DFT (PBEsol) gives TaScBa₂O₆ [Fm3̄m] (same cell size and shape as Ba₂YTaO₆) a lowest optical phonon at the zone centre (negative if imaginary) of 78.09 cm⁻¹, a mean electronic relative permittivity of 5.020, a long-wavelength refractive index (mean over directions) of 2.241 and a birefringence (extraordinary less ordinary index) of 0.000.
HSE06@PBE gives Sn₃Hf₃N₈ [P6̄] (under 10 GPa) a computed smallest direct gap of 2.035 eV.